First-principles data

| Formula | Symmetry | Case | Method | Remark | Result | lab value |
|---|---|---|---|---|---|---|
| ZnIn2Se4 | P-42m | +2% biaxial strain in the (001) plane | GGA-PBEsol | - | computed band gap 0.81 eV | unstrained ZnIn2Se4 (thiogallate, I-4): band gap 1.74 eV (300 K, indirect, optical) |
| ε-InAu3 | - | (001) biaxial strain, ε = +1.5% | MS0 | doubtful | energy relative to the unstrained cell 4.758 meV/atom | - |
| WZrTa2C2 | P3m1 | - | r²SCAN | - | volume 14.1 Å³/atom | - |
| Cu4Ca2SeS3 | Cm | - | PET-MAD-S 1.6 (machine-learned potential) | - | volume 17.8 Å³/atom | - |